{"compound": "Pb₂NbO₄", "space_group": "I4/mmm", "method": "PBEsol+DMFT", "largest lasting magnetic moment of any d shell in the paramagnetic regime [Bohr magnetons]": 0.153, "largest instantaneous d-shell magnetic moment [Bohr magnetons]": 1.407, "QP mass enhancement": 1.075}
{"compound": "YPt₃P", "space_group": "P4mm", "method": "DFT-r2SCAN", "bulk resistivity × MFP, c direction [10⁻¹⁶ Ω m²]": 16.43}